1. ordered Ga0.125Al0.875N (Cm), niobium at the gallium position (Nb_Ga), ordered alloy: r2SCAN meta-GGA d_min(Nb–N), q = +2 1.95 Å, Nb dopant offset from the lattice site at q = +2 0.05 Å, d_min(Nb–N), q = +1 1.98 Å, Nb dopant offset from the lattice site at q = +1 0.16 Å, d_min(Nb–N), q = 0 2.05 Å, Nb dopant offset from the lattice site at q = 0 0.27 Å